DFT results

With r²SCAN, we obtain for Gd2CoGa8 (P4/mmm) a shortest Co–Ga bond length of 2.46 Å, a nearest-neighbour Ga–Ga distance of 2.54 Å and a shortest Gd–Ga bond length of 2.98 Å.
With r²SCAN, we obtain for orthorhombic Cu1 S3 Sr1 Y1 (Cmcm, orthorhombic) a shortest Cu–S bond length of 2.32 Å, a shortest Y–S bond length of 2.74 Å and a shortest Sr–S bond length of 2.99 Å.
Calculations on Na2S5 (Pnma) with r²SCAN yield a nearest-neighbour S–S distance of 2.07 Å and a shortest Na–S bond length of 2.86 Å.
With r²SCAN, we obtain for orthorhombic Co1 Y1 Zn1 (Pnma, orthorhombic) a shortest Co–Zn bond length of 2.51 Å and a shortest Y–Co bond length of 2.86 Å.
With r²SCAN, we obtain for orthorhombic In3 Y5 (Cmmm, orthorhombic) a shortest Y–In bond length of 3.14 Å and a nearest-neighbour Y–Y distance of 3.37 Å.
Calculations on monoclinic Mg5 Sc7 (Cm, monoclinic) with r²SCAN yield a nearest-neighbour Mg–Mg distance of 3.18 Å and a nearest-neighbour Sc–Sc distance of 3.19 Å.
With r²SCAN, we obtain for TaVWMo3 (P21/m) a nearest-neighbour Mo–Mo distance of 2.65 Å, a shortest V–Mo bond length of 2.67 Å, a nearest-neighbour W–W distance of 2.69 Å and a shortest Ta–W bond length of 2.74 Å.
With r2SCAN+U, we obtain for monoclinic Bi2 Cr1 In1 O6 (P2$_1$/c, monoclinic) a shortest Cr–O bond length of 2.01 Å, a shortest In–O bond length of 2.17 Å and a shortest Bi–O bond length of 2.23 Å.